Relaxed structures from a DFT study of interstitial O near the interface of amorphous La2O3 on amorphous SiO2

They can include metastable forms and reference structures, such as a clean host or a free molecule. Learned potentials proposed many of the starting structures, and made any amorphous part.

A periodic cell (La36O125Si35, charge -2), relaxed in r2SCAN:
196
Lattice="11 0 0 0 11 0 0 0 26.0342" pbc="T T T"
Si 1.367 3.891 0.051
La 4.86 10.461 0.102
O 5.686 8.101 0.233
O 0.933 8.192 0.349
La 1.298 0.882 0.491
O 7.375 10.819 0.532
O 9.938 0.419 0.811
La 8.709 3 0.839
O 2.71 3.304 0.823
O 0.104 3.292 0.86
La 10.32 6.413 0.982
O 2.973 10.488 1.099
La 2.82 7.017 1.425
O 6.111 3.21 1.505
O 8.766 4.92 2.254
La 7.188 8.94 2.424
O 5.361 10.567 2.417
O 9.425 8.177 2.51
O 0.916 6.171 2.644
La 6.414 5.29 2.754
O 1.256 0.956 2.908
O 8.572 1.992 2.863
O 4.044 5.604 2.905
La 10.033 0.007 3.307
O 3.024 8.318 3.317
La 2.598 3.741 3.378
La 6.355 1.489 3.467
La 3.081 10.615 3.534
O 6.385 7.423 3.962
O 4.045 2.148 4.132
La 10.947 7.456 4.325
O 7.882 10.144 4.333
La 9.389 3.78 4.515
O 6.816 4.008 4.504
O 0.365 9.747 4.783
O 0.852 3.588 4.912
La 3.992 7.057 4.958
O 10.011 1.496 5.088
O 3.482 4.8 5.571
O 9.877 5.748 5.66
O 6.475 1.436 5.771
La 1.161 1.405 5.908
O 1.76 7.256 5.953
La 7.473 8.461 5.989
O 2.932 10.669 6.016
La 5.243 3.379 6.16
La 8.532 0.858 6.695
La 1.368 5.068 6.75
O 5.272 8.073 6.798
La 1.134 9.267 7.064
O 9.486 8.151 7.273
O 8.808 3.148 7.417
O 10.759 0.221 7.634
O 7.325 10.065 7.645
O 1.499 2.8 7.74
La 4.792 10.377 7.687
O 6.22 4.92 8.087
La 8.813 5.855 8.062
O 4.945 1.923 8.221
O 10.914 5.295 8.632
O 2.772 9.502 8.591
O 2.876 5.387 8.816
La 4.781 6.763 9.013
La 7.005 2.908 9.104
La 10.535 2.817 9.165
La 9.282 9.452 9.234
La 3.182 2.947 9.36
O 5.16 9.095 9.748
O 8.791 1.31 9.83
O 8.426 7.349 10.037
O 8.655 4.302 10.051
La 1.181 6.079 10.465
O 0.296 8.723 10.534
O 1.157 3.667 10.726
O 2.621 1.176 10.842
La 2.764 9.723 10.836
O 5.915 6.488 11.13
O 3.121 7.259 11.152
O 6.498 2.437 11.432
O 4.124 3.804 11.52
La 6.477 8.773 11.531
O 8.534 9.956 11.486
La 8.061 5.53 11.826
La 8.53 1.225 12.089
Si 5.405 3.198 12.345
O 4.921 10.487 12.371
La 2.03 2.558 12.53
O 10.725 6.309 12.615
La 10.277 8.796 12.64
La 4.265 6.093 12.786
O 10.981 1.496 12.912
O 8.847 3.492 13.143
O 6.026 4.448 13.137
O 1.561 9.711 13.087
O 4.671 2.06 13.311
O 1.938 5.012 13.272
O 8.225 7.611 13.371
Si 4.8 0.453 13.623
Si 0.573 5.659 13.835
O 5.703 7.737 13.855
O 9.521 10.733 14.028
O 3.399 0.208 14.426
Si 10.595 0.864 14.369
Si 2.069 10.271 14.491
O 6.135 0.339 14.585
Si 9.412 3.579 14.632
Si 7.144 7.758 14.566
O 10.676 4.619 14.714
O 0.964 6.896 14.898
O 0.927 0.261 15.139
O 9.941 2.133 15.205
O 3.53 6.452 15.434
O 2.467 8.997 15.441
O 7.379 9.14 15.412
O 8.225 4.085 15.653
O 7.403 6.609 15.7
Si 2.216 7.441 15.748
Si 6.723 10.525 15.856
O 5.616 4.792 16.17
Si 7.224 5.15 16.326
Si 4.225 5.48 16.585
O 7.814 0.406 16.679
O 3.091 4.374 16.943
O 5.467 10.254 16.859
O 2.076 7.367 17.372
O 0.979 2.921 17.721
O 7.585 5.17 17.933
O 4.479 6.445 17.866
Si 8.293 1.169 18.005
O 9.903 1.36 18.082
O 7.565 2.605 18.163
Si 2.38 3.588 18.161
Si 3.33 7.467 18.407
Si 5.196 9.915 18.402
O 3.918 8.949 18.526
O 3.421 2.438 18.608
Si 10.755 2.577 18.729
O 9.76 3.853 18.886
Si 8.134 3.96 18.854
O 6.528 9.204 19.04
O 4.845 0.279 19.21
O 7.887 0.383 19.352
O 1.959 4.577 19.386
Si 3.779 1.352 19.748
O 2.867 6.978 19.851
Si 7.601 9.955 20.005
O 2.439 0.578 20.224
O 0.364 2.194 20.194
O 9.037 9.228 20.241
O 7.629 4.073 20.388
Si 2.515 5.565 20.539
O 4.422 2.195 20.976
Si 1.111 1.03 21.053
O 3.857 4.848 21.076
O 0.066 10.81 21.129
O 0.311 8.212 21.215
Si 10.255 9.432 21.32
O 6.814 10.179 21.39
O 1.494 5.952 21.744
Si 4.41 3.554 21.855
Si 7.469 3.817 21.974
O 2.84 8.132 22.245
Si 1.326 7.503 22.27
O 8.011 2.352 22.446
O 5.892 3.888 22.354
O 1.642 1.555 22.488
O 8.191 4.984 22.801
O 9.55 9.463 22.759
Si 6.295 10.112 22.891
O 4.745 9.699 23.076
O 3.503 3.335 23.174
Si 3.852 8.393 23.464
O 6.371 0.572 23.577
O 7.167 9.031 23.71
Si 2.457 2.19 23.755
O 4.863 7.19 23.808
O 0.815 7.774 23.77
Si 7.569 1.661 23.868
O 9.002 7.141 23.929
Si 8.752 8.714 23.928
Si 8.331 5.689 24.257
O 8.803 0.836 24.534
O 1.362 2.999 24.648
O 0.932 10.344 24.742
O 3.366 1.317 24.757
O 3.027 8.702 24.834
O 7.016 2.743 24.89
O 6.877 5.997 24.934
Si 1.317 8.835 24.975
O 9.213 4.93 25.322
Si 5.518 6.825 25.282
O 9.165 9.301 25.369
La 4.864 3.456 25.734
O 1.395 5.467 25.933
Si 8.818 10.833 25.864
O 4.581 5.746 26.023

A periodic cell (La36O125Si35, net moment 2 μB), relaxed in r2SCAN:
196
Lattice="11 0 0 0 11 0 0 0 26.0342" pbc="T T T"
Si 1.358 3.934 0.046
O 4.619 5.79 0.076
La 4.839 10.489 0.096
O 5.717 8.148 0.263
O 0.914 8.209 0.354
La 1.302 0.929 0.479
O 7.376 10.906 0.586
O 9.932 0.493 0.837
La 8.697 3.03 0.808
O 2.705 3.377 0.835
O 0.094 3.353 0.872
La 10.305 6.436 0.929
O 2.952 10.51 1.126
La 2.792 7.037 1.382
O 6.074 3.24 1.499
O 8.739 4.953 2.265
La 7.237 9.004 2.396
O 5.338 10.571 2.45
O 9.497 8.253 2.507
O 0.906 6.138 2.587
La 6.353 5.333 2.691
O 8.558 2.104 2.926
O 4.002 5.664 2.936
O 1.273 1.076 2.955
La 10.034 0.099 3.296
La 6.269 1.559 3.396
La 2.534 3.815 3.358
O 2.745 8.304 3.367
La 3.036 10.623 3.53
O 6.343 7.48 3.886
O 3.999 2.241 4.147
La 0.164 7.632 4.18
La 9.316 3.857 4.412
O 7.974 10.157 4.367
O 6.808 4.062 4.488
O 0.45 9.886 4.761
O 0.756 3.798 4.948
La 3.996 7.107 4.933
O 10.036 1.611 5.085
O 3.514 4.876 5.617
O 6.404 1.425 5.711
O 9.338 6.308 5.671
La 1.178 1.496 5.83
La 7.575 8.332 5.892
O 1.764 7.298 5.996
O 2.965 10.707 6.037
La 5.255 3.411 6.154
La 8.457 0.888 6.561
La 1.473 5.121 6.836
O 5.339 8.044 6.787
La 1.229 9.336 7.074
O 9.562 8.007 7.33
O 8.762 3.195 7.442
O 7.475 10.026 7.586
La 4.877 10.361 7.643
O 10.682 0.158 7.676
O 1.524 2.784 7.716
O 6.249 4.897 8.129
La 8.712 5.733 8.131
O 5.004 1.889 8.236
O 10.889 5.254 8.629
O 2.853 9.522 8.61
O 2.903 5.374 8.824
La 4.821 6.775 8.992
La 10.546 2.801 9.144
La 7.002 2.854 9.17
La 9.337 9.682 9.173
La 3.206 2.897 9.362
O 8.824 1.251 9.832
O 5.237 9.116 9.753
O 8.665 4.266 10.139
O 8.163 7.28 10.136
La 1.21 6.054 10.472
O 0.151 8.536 10.46
O 1.179 3.621 10.702
O 2.68 1.155 10.852
La 2.949 9.75 10.853
O 6.099 6.475 11.055
O 3.231 7.233 11.125
O 8.612 9.922 11.42
O 6.541 2.387 11.491
O 4.179 3.789 11.498
La 6.542 8.785 11.572
La 8.117 5.401 12.011
La 8.58 1.189 12.132
Si 5.429 3.17 12.358
O 4.97 10.505 12.37
La 2.049 2.545 12.54
O 10.711 6.24 12.615
La 10.319 8.751 12.625
La 4.292 6.074 12.795
O 0.03 1.462 12.943
O 1.611 9.667 13.02
O 6.055 4.438 13.132
O 8.876 3.398 13.213
O 1.976 5.024 13.196
O 4.672 2.063 13.331
O 8.257 7.62 13.369
Si 4.822 0.454 13.64
Si 0.606 5.616 13.821
O 5.745 7.693 13.821
O 9.524 10.71 13.987
O 3.399 0.187 14.391
Si 10.627 0.8 14.388
Si 2.104 10.2 14.448
O 6.152 0.337 14.598
Si 7.173 7.746 14.573
Si 9.477 3.507 14.694
O 10.766 4.522 14.689
O 0.993 6.849 14.874
O 0.932 0.127 15.13
O 9.999 2.06 15.253
O 3.562 6.377 15.407
O 2.546 8.917 15.355
O 7.368 9.131 15.411
O 8.302 4.075 15.685
O 7.446 6.574 15.671
Si 2.259 7.382 15.724
Si 6.737 10.526 15.882
O 5.664 4.763 16.169
Si 7.268 5.13 16.343
Si 4.262 5.433 16.591
O 7.84 0.402 16.688
O 5.481 10.269 16.878
O 3.129 4.331 16.952
O 2.108 7.337 17.34
O 0.984 2.918 17.727
O 4.503 6.427 17.849
O 7.615 5.173 17.943
Si 8.303 1.165 18.028
O 9.912 1.353 18.115
O 7.58 2.606 18.178
Si 2.389 3.573 18.176
Si 3.353 7.449 18.392
Si 5.2 9.909 18.418
O 3.926 8.936 18.497
O 3.414 2.419 18.644
Si 10.769 2.574 18.749
O 9.774 3.85 18.912
Si 8.151 3.961 18.874
O 6.528 9.191 19.056
O 4.843 0.26 19.24
O 7.877 0.375 19.365
O 1.966 4.586 19.38
Si 3.78 1.334 19.782
O 2.886 6.978 19.841
Si 7.594 9.948 20.024
O 0.392 2.201 20.21
O 2.446 0.556 20.269
O 9.029 9.229 20.279
O 7.627 4.096 20.4
Si 2.52 5.57 20.535
O 4.427 2.184 21.008
Si 1.113 1.029 21.076
O 3.853 4.842 21.082
O 0.324 8.235 21.227
O 0.048 10.83 21.164
Si 10.254 9.442 21.345
O 6.797 10.174 21.407
O 1.508 5.972 21.746
Si 4.411 3.555 21.862
Si 7.465 3.857 21.983
Si 1.34 7.52 22.271
O 2.859 8.144 22.267
O 5.888 3.902 22.377
O 1.64 1.558 22.516
O 8.022 2.402 22.471
O 8.167 5.047 22.807
O 9.565 9.458 22.798
Si 6.302 10.121 22.912
O 4.753 9.718 23.145
O 3.51 3.344 23.195
Si 3.854 8.406 23.495
O 6.391 0.585 23.595
O 7.172 9.038 23.737
Si 2.454 2.204 23.764
O 0.825 7.802 23.775
Si 7.567 1.697 23.874
O 4.858 7.2 23.862
Si 8.756 8.74 23.971
O 9.021 7.165 24.05
Si 8.324 5.707 24.276
O 8.807 0.898 24.566
O 1.361 3.011 24.669
O 3.358 1.343 24.793
O 0.927 10.373 24.779
O 6.998 2.767 24.907
O 3.023 8.722 24.867
O 6.879 6.007 24.982
Si 1.31 8.858 24.979
O 9.201 4.909 25.322
Si 5.537 6.861 25.325
O 9.144 9.36 25.412
La 4.849 3.502 25.68
O 1.388 5.508 25.896
Si 8.812 10.895 25.888

A periodic cell (La36O125Si35, charge -2), relaxed in r2SCAN:
196
Lattice="11 0 0 0 11 0 0 0 26.0342" pbc="T T T"
Si 1.347 3.877 0.039
La 4.82 10.428 0.115
O 5.657 8.074 0.235
O 0.918 8.176 0.324
La 1.261 0.859 0.503
O 7.34 10.829 0.545
O 9.906 0.399 0.839
La 8.691 2.993 0.798
O 2.694 3.312 0.82
O 0.085 3.276 0.85
La 10.301 6.409 0.917
O 2.923 10.441 1.121
La 2.796 7.007 1.395
O 6.099 3.251 1.493
O 8.768 4.944 2.182
La 7.212 8.954 2.43
O 5.31 10.528 2.413
O 9.454 8.175 2.492
O 0.916 6.106 2.559
La 6.426 5.362 2.682
O 1.221 0.946 2.912
O 8.579 2.052 2.854
O 4.061 5.656 2.887
La 9.982 0.072 3.362
La 6.308 1.51 3.396
La 2.638 3.75 3.361
O 2.798 8.286 3.362
La 3.049 10.632 3.528
O 3.984 2.049 3.973
O 6.338 7.469 3.96
La 0.132 7.552 4.193
O 7.852 10.205 4.265
La 9.449 3.872 4.371
O 6.899 4.166 4.461
O 0.352 9.806 4.842
O 0.868 3.627 4.868
La 4.007 7.087 4.937
O 9.974 1.598 5.137
O 3.524 4.821 5.547
O 6.434 1.57 5.639
O 9.93 5.872 5.614
La 1.129 1.446 5.893
O 1.787 7.3 5.954
La 7.407 8.553 6.036
La 5.422 3.591 6.188
O 2.912 10.718 6.151
La 8.381 1.102 6.725
La 1.369 5.116 6.723
O 5.248 8.189 6.8
La 1.306 9.289 7.099
O 8.612 3.35 7.373
O 7.221 10.25 7.527
O 10.734 0.151 7.697
O 1.469 2.835 7.689
La 8.797 5.71 7.819
O 8.986 8.065 7.76
La 4.828 10.509 7.808
O 6.189 5.076 8.044
O 5.095 2.059 8.154
O 10.9 5.41 8.573
O 2.923 9.148 8.649
O 2.899 5.546 8.731
La 4.741 6.978 9.021
La 10.566 2.801 9.246
La 3.246 3.087 9.209
La 9.34 9.89 9.179
La 6.938 3.077 9.302
O 8.507 1.299 9.466
O 5.304 9.272 9.848
O 8.645 4.48 10.199
O 2.813 1.097 10.432
La 1.203 6.162 10.394
O 1.307 3.853 10.483
O 0.229 8.723 10.587
La 2.759 9.793 10.874
O 10.794 1.604 11.194
O 6.196 6.632 11.162
O 3.254 7.298 11.157
O 4.285 3.788 11.395
O 8.555 9.836 11.441
O 6.6 2.386 11.592
La 6.379 8.916 11.762
La 8.775 1.252 12.003
La 1.88 2.449 12.201
La 8.079 5.343 12.19
Si 5.409 3.125 12.384
O 10.653 6.257 12.612
O 4.67 10.442 12.562
La 10.341 8.862 12.705
La 4.282 6.043 12.755
O 1.929 5.017 13.129
O 6.006 4.388 13.209
O 1.567 9.89 13.154
O 4.556 2.044 13.304
O 8.976 3.33 13.301
O 8.243 7.588 13.421
O 9.81 0.039 13.848
Si 4.65 0.476 13.777
Si 0.579 5.603 13.786
O 5.709 7.651 13.937
O 0.845 1.873 14.022
Si 7.16 7.744 14.619
O 3.33 0.257 14.701
O 6.044 0.369 14.655
Si 2.049 10.245 14.651
Si 10.808 0.931 14.761
Si 9.512 3.506 14.803
O 10.732 4.6 14.767
O 0.995 6.869 14.816
O 2.624 8.861 15.333
O 7.402 9.203 15.323
O 3.538 6.307 15.398
O 9.875 2.088 15.547
O 0.793 10.828 15.551
O 8.276 4.162 15.675
Si 2.259 7.348 15.686
O 7.421 6.66 15.811
Si 6.695 10.531 15.874
O 5.671 4.761 16.205
Si 7.259 5.172 16.391
Si 4.245 5.396 16.584
O 7.816 0.385 16.681
O 5.493 10.171 16.903
O 3.132 4.279 16.965
O 2.076 7.297 17.311
O 0.976 2.835 17.738
O 4.471 6.396 17.845
Si 8.288 1.135 18.018
O 7.619 5.167 17.993
O 9.896 1.275 18.199
O 7.59 2.588 18.153
Si 2.381 3.505 18.162
Si 3.306 7.405 18.372
Si 5.179 9.837 18.436
O 3.886 8.888 18.516
O 3.41 2.352 18.63
Si 10.764 2.516 18.769
O 9.782 3.805 18.913
Si 8.159 3.927 18.875
O 6.492 9.115 19.103
O 4.827 0.198 19.247
O 7.798 0.338 19.33
O 1.95 4.508 19.377
Si 3.764 1.277 19.775
O 2.831 6.917 19.816
Si 7.571 9.917 20.017
O 0.389 2.167 20.236
O 9.019 9.213 20.242
O 2.428 0.501 20.259
O 7.631 4.022 20.399
Si 2.489 5.511 20.521
O 4.402 2.137 20.997
Si 1.109 0.979 21.084
O 3.825 4.797 21.083
O 0.286 8.184 21.206
O 0.039 10.783 21.158
Si 10.231 9.403 21.327
O 6.82 10.173 21.415
O 1.47 5.919 21.726
Si 4.387 3.505 21.858
Si 7.449 3.789 21.98
Si 1.31 7.47 22.249
O 2.827 8.095 22.223
O 5.87 3.849 22.349
O 1.647 1.491 22.52
O 8.002 2.332 22.463
O 8.147 4.983 22.79
O 9.522 9.425 22.767
Si 6.273 10.097 22.9
O 4.72 9.686 23.054
O 3.495 3.288 23.189
Si 3.835 8.375 23.44
O 6.349 0.552 23.596
O 0.801 7.758 23.749
O 7.135 9.012 23.729
Si 2.451 2.143 23.776
O 4.857 7.182 23.791
Si 7.546 1.643 23.878
Si 8.719 8.699 23.944
O 8.974 7.125 23.964
Si 8.299 5.667 24.252
O 8.783 0.83 24.556
O 1.348 2.954 24.656
O 0.909 10.332 24.734
O 3.359 1.284 24.792
O 3.01 8.689 24.81
O 6.988 2.732 24.889
O 6.851 5.968 24.95
Si 1.301 8.822 24.95
O 9.198 4.89 25.287
Si 5.491 6.808 25.271
O 9.129 9.293 25.384
La 4.839 3.447 25.72
O 1.371 5.448 25.879
Si 8.788 10.824 25.884
O 4.535 5.734 25.991

A periodic cell (La36O125Si35), relaxed in r2SCAN:
196
Lattice="11 0 0 0 11 0 0 0 26.0342" pbc="T T T"
La 4.891 10.451 0.044
Si 1.315 3.896 0.108
O 5.68 8.093 0.262
O 0.892 8.212 0.32
La 1.308 0.845 0.467
O 7.377 10.832 0.557
O 9.935 0.444 0.81
La 8.675 2.989 0.793
O 2.695 3.358 0.852
La 10.285 6.474 0.936
O 0.075 3.284 0.952
O 3.001 10.407 1.062
La 2.762 7.076 1.384
O 6.019 3.296 1.578
O 8.743 5.008 2.187
O 5.372 10.594 2.428
La 7.235 9.027 2.482
O 0.836 6.13 2.624
O 9.529 8.4 2.644
La 6.442 5.347 2.83
O 1.244 0.861 2.897
O 8.551 2.034 2.864
O 4.097 5.821 2.911
La 10.032 0.037 3.286
La 2.773 3.899 3.316
O 2.618 8.312 3.399
La 6.306 1.574 3.475
La 3.144 10.617 3.451
O 6.396 7.521 4.031
O 3.923 2.151 4.137
La 9.706 3.963 4.174
La 0.236 7.639 4.294
O 7.878 10.319 4.37
O 6.903 4.002 4.55
O 1.047 3.694 4.832
O 10.161 1.722 5.002
La 4.004 7.26 4.989
O 0.311 9.92 5.062
O 3.64 5.004 5.58
O 10.002 5.806 5.614
La 1.295 1.527 5.666
O 6.221 1.379 5.829
O 3.204 10.442 5.884
La 7.45 8.502 6.077
O 1.827 7.434 6.196
La 5.339 3.545 6.265
La 8.467 1.023 6.397
La 1.523 5.111 6.794
O 5.318 8.149 6.861
La 1.427 9.574 7.154
La 4.967 10.672 7.535
O 1.561 2.73 7.613
O 8.714 3.075 7.576
O 7.471 10.316 7.629
O 10.569 0.325 7.751
La 8.86 5.594 7.806
O 8.87 7.911 7.816
O 6.34 4.985 8.015
O 5.092 2.084 8.312
O 10.962 5.09 8.588
O 2.904 10.855 8.671
O 2.944 5.325 8.792
La 4.852 6.701 8.997
La 10.582 2.642 9.052
La 9.335 9.822 9.12
La 7.037 2.985 9.308
La 3.095 2.447 9.403
O 0.754 8.973 9.564
O 5.059 9.103 9.74
O 8.843 1.335 10.064
O 8.557 4.573 10.153
La 1.28 5.833 10.423
O 10.981 8.143 10.508
O 1.154 3.447 10.705
La 2.933 9.826 10.768
O 6.144 6.555 11.093
O 3.21 7.203 11.059
O 2.685 1.093 11.238
O 8.559 9.767 11.427
O 4.12 3.746 11.492
O 6.511 2.399 11.595
La 6.38 8.819 11.597
La 8.486 1.112 12.244
La 8.034 5.327 12.153
Si 5.34 3.163 12.404
O 4.963 10.554 12.364
La 1.948 2.571 12.681
La 4.236 6.094 12.741
O 10.538 6.217 12.691
La 10.199 8.707 12.781
O 10.939 1.384 13.009
O 1.516 9.598 13.006
O 1.883 5.084 13.102
O 5.951 4.443 13.181
O 8.819 3.323 13.273
O 4.604 2.078 13.417
O 8.134 7.624 13.388
Si 4.761 0.462 13.658
Si 0.523 5.595 13.813
O 5.625 7.741 13.849
O 9.476 10.61 14.096
O 3.347 0.116 14.382
Si 2.054 10.128 14.42
Si 10.58 0.726 14.456
O 6.098 0.32 14.612
Si 7.051 7.748 14.6
Si 9.46 3.443 14.736
O 10.796 4.401 14.665
O 0.916 6.793 14.9
O 0.9 0.045 15.158
O 9.947 1.992 15.319
O 2.519 8.835 15.307
O 3.501 6.285 15.392
O 7.28 9.109 15.465
O 8.311 4.092 15.709
O 7.338 6.545 15.661
Si 2.216 7.313 15.712
Si 6.669 10.524 15.912
O 5.631 4.688 16.191
Si 7.223 5.104 16.359
Si 4.221 5.361 16.582
O 7.791 0.393 16.698
O 5.414 10.303 16.913
O 3.093 4.255 16.953
O 2.072 7.296 17.328
O 0.941 2.864 17.744
O 4.462 6.375 17.825
Si 8.25 1.153 18.043
O 7.58 5.166 17.956
O 9.859 1.325 18.149
O 7.538 2.601 18.179
Si 2.353 3.51 18.186
Si 3.32 7.402 18.375
Si 5.152 9.883 18.443
O 3.896 8.886 18.485
O 3.373 2.355 18.661
Si 10.723 2.546 18.774
O 9.736 3.831 18.918
Si 8.113 3.949 18.887
O 6.495 9.164 19.047
O 4.783 0.2 19.31
O 7.8 0.367 19.373
O 1.937 4.535 19.379
Si 3.722 1.29 19.825
O 2.853 6.931 19.822
Si 7.566 9.921 20.012
O 0.34 2.185 20.238
O 9.017 9.225 20.233
O 2.382 0.526 20.308
O 7.588 4.075 20.412
Si 2.486 5.531 20.527
O 4.36 2.155 21.043
Si 1.058 1.019 21.117
O 3.82 4.816 21.085
O 0.307 8.227 21.194
O 10.989 10.823 21.21
Si 10.219 9.416 21.33
O 6.793 10.113 21.411
O 1.458 5.941 21.721
Si 4.359 3.534 21.886
Si 7.42 3.825 21.995
Si 1.31 7.492 22.24
O 2.837 8.095 22.234
O 5.844 3.863 22.39
O 1.59 1.569 22.545
O 7.984 2.372 22.478
O 8.117 5.006 22.83
O 9.5 9.377 22.764
Si 6.267 10.098 22.904
O 4.713 9.701 23.106
O 3.452 3.358 23.218
Si 3.841 8.368 23.454
O 6.344 0.567 23.576
O 0.787 7.767 23.742
Si 2.413 2.207 23.795
O 4.892 7.2 23.808
O 7.129 9.049 23.78
Si 7.535 1.656 23.877
Si 8.708 8.699 23.97
O 8.928 7.124 24.065
Si 8.267 5.655 24.306
O 8.78 0.844 24.544
O 1.313 2.986 24.719
O 0.935 10.345 24.717
O 3.337 1.339 24.799
O 3.002 8.653 24.825
O 6.971 2.707 24.934
Si 1.298 8.828 24.932
O 6.808 5.908 25.019
O 9.187 4.883 25.333
Si 5.481 6.823 25.305
O 9.165 9.311 25.393
La 4.838 3.515 25.717
Si 8.814 10.842 25.87
O 1.315 5.474 25.967
O 4.462 5.789 26.003

A periodic cell (La36O125Si35, charge -1, net moment 1 μB), relaxed in r2SCAN:
196
Lattice="11 0 0 0 11 0 0 0 26.0342" pbc="T T T"
O 4.622 5.743 0.033
Si 1.387 3.889 0.064
La 4.883 10.467 0.096
O 5.712 8.107 0.247
O 0.955 8.18 0.366
La 1.315 0.88 0.488
O 7.393 10.826 0.545
O 9.955 0.418 0.828
La 8.726 2.982 0.837
O 2.732 3.307 0.838
O 0.125 3.297 0.884
La 10.349 6.397 0.977
O 3.001 10.504 1.124
La 2.843 7.01 1.426
O 6.122 3.178 1.519
O 8.778 4.913 2.266
La 7.222 8.921 2.39
O 5.386 10.547 2.435
O 9.479 8.206 2.547
O 0.946 6.146 2.649
La 6.427 5.241 2.759
O 1.275 0.941 2.939
O 8.598 1.972 2.877
O 4.068 5.603 2.931
La 10.054 0.003 3.316
O 3.007 8.315 3.345
La 2.619 3.737 3.373
La 6.393 1.444 3.495
La 3.111 10.617 3.522
O 6.435 7.397 3.94
O 4.052 2.133 4.155
La 0.014 7.467 4.312
O 7.901 10.167 4.31
La 9.429 3.8 4.491
O 6.843 3.914 4.515
O 0.874 3.592 4.91
La 4.045 7.054 4.95
O 0.416 9.757 4.868
O 10.023 1.502 5.11
O 3.505 4.804 5.597
O 9.923 5.766 5.654
O 6.371 1.27 5.861
La 1.174 1.421 5.905
La 7.541 8.465 5.942
O 1.808 7.28 5.981
O 2.958 10.687 6.119
La 5.243 3.361 6.152
La 8.55 0.891 6.712
La 1.37 5.084 6.743
O 5.371 8.109 6.739
La 1.246 9.274 7.066
O 9.518 8.155 7.29
O 8.78 3.165 7.409
La 4.946 10.52 7.537
O 10.809 0.171 7.653
O 1.489 2.821 7.744
O 7.377 10.074 7.67
O 6.161 4.944 8.087
La 8.835 5.907 8.071
O 4.933 1.937 8.232
O 10.921 5.32 8.635
O 3.08 9.105 8.599
O 2.865 5.421 8.831
La 4.709 6.824 8.947
La 6.997 2.972 9.104
La 10.536 2.866 9.181
La 9.335 9.505 9.212
La 3.179 2.982 9.359
O 5.002 9.27 9.696
O 8.805 1.348 9.815
O 8.653 4.345 10.044
O 8.5 7.381 10.079
La 1.189 6.109 10.478
O 0.37 8.841 10.507
O 1.159 3.704 10.727
O 2.582 1.187 10.818
La 2.709 9.774 10.895
O 5.902 6.603 11.08
O 3.107 7.317 11.181
O 6.492 2.453 11.418
O 4.117 3.827 11.51
La 6.47 8.814 11.533
O 8.497 9.992 11.46
La 8.074 5.583 11.82
La 8.531 1.269 12.076
Si 5.405 3.226 12.328
O 4.902 10.506 12.373
La 2.028 2.6 12.535
O 10.712 6.364 12.619
La 10.254 8.841 12.624
La 4.263 6.133 12.78
O 10.997 1.518 12.903
O 8.857 3.531 13.117
O 6.034 4.495 13.087
O 1.552 9.726 13.095
O 1.931 5.064 13.233
O 4.674 2.09 13.3
O 8.193 7.686 13.333
Si 4.791 0.482 13.625
Si 0.573 5.702 13.829
O 5.697 7.797 13.82
O 9.519 10.759 13.992
O 3.376 0.25 14.409
Si 10.593 0.887 14.357
Si 2.062 10.292 14.501
O 6.121 0.36 14.587
Si 9.415 3.609 14.612
Si 7.13 7.804 14.555
O 10.69 4.638 14.69
O 0.971 6.924 14.899
O 0.908 0.271 15.141
O 9.931 2.156 15.18
O 3.537 6.471 15.427
O 2.481 9.02 15.438
O 7.371 9.173 15.41
O 8.229 4.12 15.627
O 7.397 6.632 15.659
Si 2.226 7.463 15.752
Si 6.716 10.558 15.866
O 5.621 4.817 16.153
Si 7.228 5.178 16.313
Si 4.229 5.495 16.583
O 7.815 0.439 16.674
O 3.098 4.386 16.936
O 5.467 10.283 16.871
O 2.087 7.387 17.373
O 0.987 2.939 17.723
O 7.596 5.195 17.917
O 4.485 6.458 17.863
Si 8.296 1.194 18.008
O 9.906 1.386 18.079
O 7.568 2.631 18.164
Si 2.391 3.602 18.161
Si 3.34 7.482 18.412
Si 5.203 9.933 18.416
O 3.929 8.963 18.528
O 3.433 2.452 18.607
Si 10.76 2.6 18.731
O 9.767 3.879 18.881
Si 8.141 3.987 18.851
O 6.538 9.221 19.047
O 4.851 0.292 19.227
O 7.892 0.4 19.351
O 1.978 4.593 19.386
Si 3.783 1.37 19.754
O 2.879 6.992 19.857
Si 7.612 9.973 20.011
O 2.439 0.599 20.225
O 0.365 2.216 20.198
O 9.049 9.249 20.254
O 7.64 4.096 20.389
Si 2.525 5.579 20.543
O 4.42 2.213 20.985
Si 1.114 1.052 21.057
O 3.862 4.865 21.095
O 0.067 10.835 21.146
O 0.335 8.239 21.225
Si 10.269 9.45 21.33
O 6.826 10.192 21.4
O 1.499 5.966 21.746
Si 4.419 3.569 21.865
Si 7.481 3.828 21.974
Si 1.341 7.514 22.276
O 2.862 8.131 22.265
O 8.019 2.359 22.449
O 5.905 3.897 22.361
O 1.652 1.574 22.494
O 8.206 4.987 22.813
O 9.572 9.462 22.775
Si 6.317 10.108 22.902
O 4.769 9.694 23.11
O 3.524 3.344 23.195
Si 3.872 8.386 23.484
O 6.397 0.565 23.601
O 7.189 9.021 23.715
Si 2.472 2.196 23.76
O 4.877 7.179 23.837
O 0.833 7.777 23.781
Si 7.588 1.667 23.871
Si 8.773 8.71 23.939
O 9.031 7.136 23.962
Si 8.354 5.684 24.27
O 8.826 0.852 24.551
O 1.378 2.995 24.668
O 3.377 1.317 24.765
O 0.95 10.338 24.771
O 7.035 2.745 24.9
O 3.047 8.699 24.857
O 6.903 5.994 24.958
Si 1.336 8.827 24.988
O 9.233 4.917 25.335
Si 5.546 6.823 25.304
O 9.178 9.305 25.383
La 4.886 3.45 25.727
O 1.418 5.465 25.945
Si 8.837 10.837 25.872
